{"formula": "sapphire (Al2O3)", "case": "interstitial iron (Fe_i), charge +3, spin 1/2, about Ci symmetry, nucleus: Al with 6 O at 1.80 to 2.10 Å, 2.85 Å from the atom with the most spin, mean of 2 alike, the higher in isotropic coupling's size of 2 such", "xc": "HSE06", "remark": "the isotropic part lacks core polarization", "a_iso(²⁷Al) [MHz]": 6.83, "b(²⁷Al) = (A∥ − A_iso)/2 [MHz]": 1.22}
{"formula": "wurtzite AlN", "case": "vacancy–hydrogen complex (v_N–H_i), charge -1, spin 1/2, about C1 symmetry, nucleus: Al with 3 N at 1.90 to 1.92 Å, with the most spin", "xc": "r2SCAN on HSE06 geometries", "remark": "the isotropic part lacks core polarization", "a_iso(²⁷Al) [MHz]": 264, "b(²⁷Al) = (A∥ − A_iso)/2 [MHz]": 17.9}